DFT results

GGA-PBEsol gives monoclinic Y6ScBN8 (#10) a formation energy of -1.35 eV per atom.
optPBE-vdW predicts that NbW2Se2Te4 (P3m1) has a formation energy of -0.30 eV per atom.
PBEsol+D3(BJ) predicts that monoclinic CsPH (#12) (remark: doubtful: it includes the strain energy of another functional's geometry) has a formation energy of -0.35 eV per atom.
HSE predicts that rhombohedral LaCdPO (#166) (remark: doubtful: it includes the strain energy of another functional's geometry) has a formation energy of -1.92 eV per atom.
MACE-MPA-0 (machine-learned potential) predicts that orthorhombic RuRhCo6 (#25) has a formation energy of 0.09 eV per atom.
LAK gives HfTiAg (I4mm) (remark: doubtful: it includes the strain energy of another functional's geometry) a formation energy of 0.06 eV per atom.
GGA-PBE predicts that tetragonal LaYMn4Si4 (#123) has a formation energy of -0.58 eV per atom.
r2SCAN+SOC predicts that orthorhombic Sc8AsP5S2 (#71) (remark: doubtful: it includes the strain energy of another functional's geometry) has a formation energy of -1.86 eV per atom.